Simulation summary

With HSE06, we obtain for N_P-O_P in zinc-blende InP in F-43m, cubic (charge 0, spin 1/2, about Cs symmetry, nucleus: N with 4 In at 2.23 to 2.25 Å, part of the defect, 2.25 Å from the atom with the most spin) a ¹⁴N isotropic hyperfine coupling constant of 47.4 MHz, an axial part b of the ¹⁴N hyperfine interaction (A∥ = a_iso + 2b) of 3.57 MHz, a ¹⁴N nuclear quadrupole coupling constant of -0.31 MHz, a quadrupole asymmetry parameter of 0.50, a net unpaired spin inside the atomic Voronoi polyhedron of 0.095 electrons and a s-projected spin magnetization within the atom's PAW sphere of 0.016 electrons.
With DD-PBE0 on HSE06 geometries, we obtain for Mg on Al's site next to Y on Al's site in alpha-Al2O3 in R-3c (charge +2, spin 3/2, about C1 symmetry, nucleus: O with 3 Al at 1.89 to 2.14 Å, with the most spin) a ¹⁷O A_iso of -19.5 MHz, an anisotropic part b of the ¹⁷O hyperfine interaction (A∥ = a_iso + 2b) of -39.8 MHz, an oxygen-17 quadrupole coupling constant (QCC) of -12.9 MHz and a net unpaired spin inside the atomic Voronoi polyhedron of 0.773 electrons.
Calculations on Cl_P in zinc-blende GaP (total spin moment of 0 μB in the +2 charge state and 1 μB in the +1 charge state) with r²SCAN (remark: one charge is never the lowest (negative U); such values missed their lab check) yield an emission FWHM at 0 K for electron capture in charge state +2 of 0.10 eV and a FWHM at 0 K of the luminescence from hole capture by a centre of charge +1 of 0.10 eV.
Calculations on the gas-phase reaction Si(NH2)3(OCH3) + NH3 → Si(NH2)4 + CH3OH with transition-state theory with Eckart tunneling on r²SCAN-D4//ωB97X-D3(BJ) (remark: the same calculation in ωB97M-V missed its lab check on rates) yield a decadic logarithm of the reaction rate constant in cm³ per molecule per second at 100 °C in the high-pressure limit of -29.1, a decadic logarithm of the reaction rate constant in cm³ per molecule per second at 200 °C in the high-pressure limit of -26.0, a decadic logarithm of the reaction rate constant in cm³ per molecule per second at 300 °C in the high-pressure limit of -24.0 and a decadic logarithm of the reaction rate constant in cm³ per molecule per second at 400 °C in the high-pressure limit of -22.5.
Calculations on an N atom (bonded to 3 Si at 1.66 to 1.93 Å; 3.6 Å from the defect's centre; 4.0 Å into the amorphous Si3N4 from the other interface) at a Si dangling bond (backed by three N) with Sb in place of the Si (charge -2; 6.5 Å into the amorphous Si3N4 from the interface) in a stack of SiO2 over Si3N4 with r²SCAN ΔSCF on HSE06 geometries (remark: atoms' shifts narrowly missed their lab check; one small model of the interface; the defect has rebonded away from its first site) yield a ΔBE (N 1s, same atom, with defect minus without) of -2.63 eV.
Calculations on Mg on Al's site next to interstitial H in rhombohedral LaAlO3 in R-3c (in its lowest form at each charge) with DD-r²SCAN (remark: rough, as the host's stress is far from linear; not checked against measurements) yield a lowest eigenvalue of the elastic dipole tensor in charge state -2, with the Fermi level at the VBM (positive for lattice expansion) of 8.2 eV, an intermediate principal value of the elastic dipole tensor (positive = expansive) for charge state -2, Fermi level at the VBM of 20.5 eV and a P1 in the -2 charge state for EF = Ev (elastic dipole principal values ordered P1 ≥ P2 ≥ P3, positive for dilatation of the crystal) of 30.1 eV.
With r²SCAN+rVV10//rev-vdW-DF2, we obtain for the reaction Ni(CH2CHCH2)(Cp)* → Ni(Cp)* + CH2CHCH2* on Ni/Si-terminated NiSi(111) precovered with 1.7 CH2CHCH2 per nm² (lateral cell area: 1.16 nm²) (remark: the same calculation in rev-vdW-DF2 missed its lab check on clean surfaces' barriers; only an estimate, as no saddle converged; it binds differently on the clean surface) an ETS(covered) − ETS(clean), both relative to the gas phase of 0.09 eV.
With LDA on r²SCAN+rVV10 geometries, we obtain for the short-circuited RuO2(100)/Pca2_1-Hf0.5Zr0.5O2(001)/RuO2(100) heterostructure with each electrode terminated by its O plane (8 cation planes thick, ordered alloy, rutile RuO2 strained to fit the film, abrupt single-domain model, polarization counted from cubic fluorite, with 1/2 H added for each outermost cation at its top interface) (remark: not checked against measurements; an electrode reconstructed; sensitive to spin) a change in mean electron barrier of both interfaces on polarization reversal (Pup − P_down) of 0.36 eV.
With harmonic transition-state theory on r²SCAN+rVV10//rev-vdW-DF2, we obtain for the surface reaction Si3H8* → SiH3SiH2SiH2* + H* over IrSi(011), Si-terminated, axes b < a < c, with a preadsorbed F density of 5.1 per nm² (lateral cell area: 1.57 nm²) (remark: the same calculation in rev-vdW-DF2 missed its lab check on clean surfaces' barriers; any barrier to entering the layer is left out) a log10 of the reactive sticking probability at 300 °C, assuming no blocking by the layer of 0.0.
Calculations on a C atom (bonded to H and 2 C) of intact adsorbed hexafluoroacetylacetone (enol) on bare β-Ga2O3(010) (coverage 0.73 per nm²) with PBEsol ΔSCF on r²SCAN+rVV10 geometries (remark: its lab check passed, but had no case like this; the surface is metastable, as it has a lower form; at best metastable, as a reacted form is lower; a bond of the surface opens) yield an EB(C 1s) (adsorbate-free surface E_vac = 0, calibrated to one experimental line) of 290.79 eV.
With G0W0@ωB97X-D3(BJ)//ωB97X-D3(BJ), we obtain for gaseous SiMe3(NHSiMe3) (name: hexamethyldisilazane (HMDS)) (remark: not checked against measurements) an ionisation energy of occupied level 12, counted from the highest, degenerate levels grouped of 21.9 eV, an ionisation energy of occupied level 13, counted from the highest, degenerate levels grouped of 22.7 eV, an ionisation energy of occupied level 14, counted from the highest, degenerate levels grouped of 22.8 eV and an ionisation energy of occupied level 15, counted from the highest, degenerate levels grouped of 25.8 eV.
Calculations on hexagonal La2O3(0001), clean at the outset, after O→Cl exchange of 1.7 O per nm² with 2 Cl per O removed (A = 1.20 nm² per surface cell) with r²SCAN+rVV10 yield a mean net atomic charge (Bader) of added Cl with 3 La neighbors of -0.77 e and a r(Cl-La), average bond length for added Cl atoms bonded to 3 La of 2.979 Å.
With r²SCAN, we obtain for hexagonal AlV2C in P6_3/mmc, hexagonal (MAX phase, shear on the (0001) plane in the [1-100] direction, all other stress components relaxed) an energy increase ΔE relative to the unsheared crystal at 1.4% shear strain of 1.1 meV/atom, an energy increase ΔE relative to the unsheared crystal at 3.5% shear strain of 7.2 meV/atom, an energy increase ΔE relative to the unsheared crystal at 7% shear strain of 27.9 meV/atom, an energy increase ΔE relative to the unsheared crystal at 8.8% shear strain of 42.6 meV/atom, an energy increase ΔE relative to the unsheared crystal at 10.5% shear strain of 59.6 meV/atom and an energy increase ΔE relative to the unsheared crystal at 12.2% shear strain of 78.0 meV/atom.
Calculations on an O vacancy near the interface of orthorhombic Hf0.5Zr0.5O2(100) on amorphous Al2O3 (1.0 Å into the amorphous Al2O3 from interface 2, at a site bonded to 2 Al + 1 Zr) with HSE06 (remark: one site in one model; a lower structure may be missing; this method missed its lab check) yield an effective electron correlation energy, U_eff, of the defect in charge state +1 of 0.39 eV.
Calculations on a single Ti adatom on one-layer MoSe2 with transition-state theory on PBEsol with r²SCAN+rVV10's prefactor (remark: the same calculation in r2SCAN+rVV10 missed its lab check on barriers; a closer site of lower spin may have been missed) yield a per-path rate constant for hopping in the lowest-barrier direction at 25 °C of 540 s⁻¹, a per-path rate constant for hopping in the lowest-barrier direction at 100 °C of 65000 s⁻¹, a per-path rate constant for hopping in the lowest-barrier direction at 250 °C of 1.5e+07 s⁻¹ and a per-path rate constant for hopping in the lowest-barrier direction at 400 °C of 3.1e+08 s⁻¹.
With DD-PBE0 on HSE06 geometries, we obtain for S_As-V_Ga in zinc-blende GaAs in F-43m, cubic (charge 0, spin 1, about Cs symmetry, nucleus: As with 3 Ga at 2.44 to 2.46 Å, with the most spin, mean of 2 alike) (remark: the ground state is unsure; the isotropic part lacks core polarization) a Fermi contact hyperfine constant of ⁷⁵As of 154 MHz and an axial hyperfine interaction parameter b for ⁷⁵As (where A∥ = a + 2b) of 59.4 MHz.
Calculations on a C atom (in C9H17N2O3Ti; bonded to H and 2 C; C-C 1.34 to 1.49 Å) of the adsorbed product of the step O-Ti(C5H5)(NMe2)2* + O3 → O-Ti(NMe2)2(C5H5O3)* (earlier: TiCp(NMe2)3 binds at O-H and loses NMe2 as HNMe2) on hydroxylated α-cristobalite SiO2(101) (single silanols, 4.9 OH/nm²) (adsorbate coverage of 0.61 per nm²) with HSE06 ΔSCF on r²SCAN+rVV10 geometries (remark: not checked against measurements; the product may have lower forms) yield a core-level C 1s binding-energy shift (relative to C bonded to H, 2 C and Ti in gaseous TiCp(NMe2)3) of -0.09 eV.
Calculations on the C-H interstitial pair in cubic AlRu in Pm-3m, cubic (CsCl structure type, 108-site supercell model, r = 3.10 Å, 1 common host neighbor, C next to 2 Al and 4 Ru, H next to 2 Ru and 2 Al) with r²SCAN yield a relaxation volume difference ΔΩ_rel (pair minus sum of isolated defects) of 0.1 Å^3, a largest shift in position of any host atom of 0.44 Å, a QTAIM atomic charge q(C) of -1.52 e, a d_min(C-Al) of 1.93 Å, a QTAIM atomic charge q(H) of -0.51 e and a d_min(H-Ru) of 1.67 Å.
Calculations on cleavage of Si2H6* to 2 SiH3* on Si-terminated tetragonal MoSi2(112) at 6.5 nm⁻² Br precoverage (lateral cell area: 1.24 nm²) with RPBE//rev-vdW-DF2 (remark: the surface itself rearranges; the layer has a lower arrangement that the search missed; DFT didn't follow the whole path; the reactant is unbound in this method, so this means little) yield a forward activation barrier from the adsorbed reactant of 2.74 eV.
Calculations on O_i-O_i in cubic Y2O3 (charge state -2, C1 symmetry) with PBEsol at r²SCAN's lattice yield a shortest O–O bond length at the defect of 1.476 Å and a d_avg(O–Y) for the defect O nearest to Y (4 Y neighbors) of 2.199 Å.
Calculations on an ordered monolayer of the alkyne C14H26 (Ge-H* + R-C≡CH → Ge-CH=CHR*, R = dodecyl) on Ge(111), with one H on each top Ge atom (3.61 molecules per nm², 1 per cell) with rev-vdW-DF2 (remark: not checked against measurements) yield a grafting energy per molecule from the vapour onto the ungrafted surface (favourable when negative) of -2.85 eV and a SAM formation energy per area vs the unfunctionalized surface and gas-phase precursor (favorable when negative) of -10.3 eV/nm².
Calculations on the elementary step CHC(O)CO* + * → CHCO* + CO* on Ir(100) with rev-vdW-DF2 yield a breaking C–C bond length in the transition state of 1.72 Å, a magnitude of the imaginary vibrational wavenumber at the saddle point, slab kept rigid of 395 cm-1, a net adsorbate charge at the transition state from Bader analysis of -0.63 e and a ZPE difference between transition state and initial state of -0.03 eV.
Calculations on the reaction C=C + HCl → C(Cl)-CH of one molecule with one C=C bond in C96H54 model of a-C:H at 36 at% H (at one 1.34 Å bond picked for a low transition state, with the attacked C bonded to 3 C, and the double bond's other C to 1 H and 2 C at angles of 119° and 126° to the bond) with r²SCAN+rVV10 (remark: this method missed its lab check on reaction energies; the glass is a bond-switching model) yield a Gibbs free energy of reaction at 25 °C with each gas at 1 bar of 0.05 eV, a Gibbs free energy of reaction at 400 °C with each gas at 1 bar of 0.67 eV and a Gibbs free energy of reaction at 900 °C with each gas at 1 bar of 1.48 eV.
With LAK on r²SCAN geometries, we obtain for an O atom (bonded to 2 In and 1 Ga; 3.10 Å from the defect) at an O vacancy holding one H (charge +1; as H on metal; the missing O was bonded to 1 In and 2 Ga; nearest metals Ga at 1.8 Å, Ga at 2.0 Å, In at 2.6 Å, In at 3.3 Å and In at 3.3 Å) in indium gallium oxide (amorphous, 2 In per 1 Ga) (remark: such values missed their lab check; a learned potential made the glass) a ¹⁷O quadrupole coupling constant (C_Q) of 4.76 MHz.